Simulation summary

crystal, space group, method, volume [Å³/atom]
CuGeO2, Cmc21, PBE, 12.3